Computed values

Task: estimate the r2SCAN+rVV10//rev-vdW-DF2 result for decomposition of adsorbed Ti(CH2)Cl3 to adsorbed TiCl3 and adsorbed CH2 on N/Ti-terminated TiN(100) (remark: the same calculation in rev-vdW-DF2 missed its lab check; an earlier saddle may be higher).
Answer: transition-state energy relative to the adsorbed reactant 2.24 eV

Q: What does r2SCAN+rVV10//rev-vdW-DF2 give for O transfer from adsorbed MoO2Cl to the Mo/Si-terminated tetragonal MoSi2(110) surface to give MoOCl* and O* (remark: the same calculation in rev-vdW-DF2 missed its lab check)?
A: The transition-state energy relative to the adsorbed reactant is 0.18 eV.

Q: What does optB88-vdW//rev-vdW-DF2 give for the splitting of surface-bound SiCH3 into surface-bound CH3 and one silicon adatom on the cobalt/silicon-terminated (100) face of CoSi (remark: the same calculation in rev-vdW-DF2 missed its lab check)?
A: The transition-state energy relative to the adsorbed reactant is 0.88 eV.

Q: What does optB88-vdW//rev-vdW-DF2 give for the reaction CH4* → CH3* + H* on Mo(110) precovered with 5.3 CH3 per nm² (1.12 nm² cell) (remark: the same calculation in rev-vdW-DF2 missed its lab check on clean surfaces' barriers; the barrier may be too high, as the path starts above the reactants' lowest state)?
A: The transition-state energy relative to the adsorbed reactant is 1.04 eV, the reverse activation barrier from the separately adsorbed products is 0.99 eV, the Ea,app (from the gas-phase reactant) is 0.87 eV and the ΔETS relative to the clean surface (gas-phase reference for both) is 0.22 eV.

Q: What does r2SCAN+rVV10//rev-vdW-DF2 give for the reaction cyclo[C(CH3)(O)CHCHCHCH]* → (MeCp)* + O* on Ir(111) (remark: the same calculation in rev-vdW-DF2 missed its lab check)?
A: The transition-state energy relative to the adsorbed reactant is 0.93 eV.

Q: What does rev-vdW-DF2 give for the reaction Al(dmap)I* → AlI* + dmap* on Al-terminated θ-CuAl2(001) (dmap: 1-dimethylamino-2-propoxide) (remark: this method missed its lab check; DFT didn't follow the whole path)?
A: The transition-state energy relative to the adsorbed reactant is 1.19 eV.

Q: What does rev-vdW-DF2 give for the CH2_ads → CH_ads + H_ads step on the Ru/Si-terminated surface of CsCl-type RuSi(110) (remark: this method missed its lab check)?
A: The transition-state energy relative to the adsorbed reactant is 0.24 eV.

Task: estimate the rev-vdW-DF2 result for AlH(CH3)(ads) → Al(CH3)(ads) + H(ads) on NiAl(110) with mixed Al/Ni termination (remark: this method missed its lab check).
Answer: transition-state energy relative to the adsorbed reactant 0.08 eV

Q: What does rev-vdW-DF2 give for F atom transfer from adsorbed TiF3 to the Si-terminated C54-TiSi2(111) surface, leaving TiF2* (remark: this method missed its lab check; the saddle has no imaginary mode on a rigid slab)?
A: The transition-state energy relative to the adsorbed reactant is 0.59 eV.

Task: estimate the optB88-vdW//rev-vdW-DF2 result for Ni(111): NHNH* → 2 NH* (remark: the same calculation in rev-vdW-DF2 missed its lab check).
Answer: transition-state energy relative to the adsorbed reactant 0.45 eV and Ea,app (from the gas-phase reactant) -1.41 eV

Q: What does RPBE//rev-vdW-DF2 give for the reaction Al(C2H5)F2* → Al(C2H5)F* + F* on Al/Rh-terminated RhAl(110)?
A: The transition-state energy relative to the adsorbed reactant is 0.58 eV and the Ea,app (from the gas-phase reactant) is -0.50 eV.

Task: estimate the optB88-vdW//rev-vdW-DF2 result for the reaction Ni(dmap)2* → Ni(CH3N(CH3)CH2C(CH3)O)(dmap)* + H* on Si-terminated NiSi2(111) (dmap: 1-dimethylamino-2-propoxide) (remark: the same calculation in rev-vdW-DF2 missed its lab check; only an estimate, as no saddle converged).
Answer: transition-state energy relative to the adsorbed reactant 0.57 eV and Ea,app (from the gas-phase reactant) -1.12 eV

Q: What does rev-vdW-DF2 give for the reaction HF* → F* + H* on Si-terminated TaSi2(10-12) (remark: this method missed its lab check)?
A: The transition-state energy relative to the adsorbed reactant is 0.17 eV and the Ea,app (from the gas-phase reactant) is -0.05 eV.

Task: estimate the optB88-vdW//rev-vdW-DF2 result for the reaction HCO* → CH* + O* on Si-terminated NbSi2(10-12) (remark: the same calculation in rev-vdW-DF2 missed its lab check).
Answer: transition-state energy relative to the adsorbed reactant 0.27 eV

Q: What does r2SCAN+rVV10//rev-vdW-DF2 give for the reaction (CH3)2NNH2* → CH3N(CH2)NH2* + H* on Rh(111) (remark: the same calculation in rev-vdW-DF2 missed its lab check; the slab's lower magnetic state isn't used)?
A: The transition-state energy relative to the adsorbed reactant is 0.67 eV and the Ea,app (from the gas-phase reactant) is -1.32 eV.

Task: estimate the RPBE//rev-vdW-DF2 result for the reaction Ni(Cp)* → Ni* + (Cp)* on Ni/Si-terminated NiSi(111).
Answer: transition-state energy relative to the adsorbed reactant 1.24 eV

Q: What does rev-vdW-DF2 give for the reaction CNH* → NH* + C* on N-terminated ε-TaN(10-11) (remark: this method missed its lab check)?
A: The transition-state energy relative to the adsorbed reactant is 1.44 eV.

Q: What does optB88-vdW//rev-vdW-DF2 give for the reaction W((CH3)3CN)(N(CH3)2)2* → W(N(CH3)2)2* + (CH3)3CN* on Si-terminated tetragonal WSi2(112) (remark: the same calculation in rev-vdW-DF2 missed its lab check)?
A: The transition-state energy relative to the adsorbed reactant is 1.18 eV.

Task: estimate the RPBE//rev-vdW-DF2 result for cleavage of hydrogen from surface-bound TaH(CH3)3Cl, with Ta(CH3)3Cl and H both staying adsorbed, on Al3Ta(110) terminated by aluminum.
Answer: transition-state energy relative to the adsorbed reactant 0.54 eV

Task: estimate the RPBE//rev-vdW-DF2 result for the reaction Al(N(CH3)2)(CH3)* → Al(N(CH3)2)* + CH3* on Al-terminated γ-TiAl(110) (remark: only an estimate, as no saddle converged).
Answer: transition-state energy relative to the adsorbed reactant 0.89 eV

Q: What does optB88-vdW//rev-vdW-DF2 give for decomposition of adsorbed C2H5 to adsorbed CH3 and adsorbed CH2 on Al/Sc-terminated Al3Sc(111) (remark: the same calculation in rev-vdW-DF2 missed its lab check)?
A: The transition-state energy relative to the adsorbed reactant is 1.76 eV.

Q: What does r2SCAN+rVV10//rev-vdW-DF2 give for the reaction C2H5* → CH3* + CH2* on Si-terminated IrSi(011) (axes b < a < c) (remark: the same calculation in rev-vdW-DF2 missed its lab check)?
A: The transition-state energy relative to the adsorbed reactant is 2.00 eV.

Q: What does optB88-vdW//rev-vdW-DF2 give for CH2C(O)CHC(CH2)O(ads) → CH2C(O)CHC(CH)O(ads) + H(ads) on the Co(0001) surface (remark: the same calculation in rev-vdW-DF2 missed its lab check)?
A: The transition-state energy relative to the adsorbed reactant is 0.86 eV.

Q: What does optB88-vdW//rev-vdW-DF2 give for CH3NH2(ads) → CH2NH2(ads) + H(ads) on Si-terminated PtSi(011) (axes b < a < c) (remark: the same calculation in rev-vdW-DF2 missed its lab check; the barrier may be too low, as DFT didn't follow the whole path; a much lower path may exist)?
A: The transition-state energy relative to the adsorbed reactant is 1.52 eV and the Ea,app (from the gas-phase reactant) is 0.03 eV.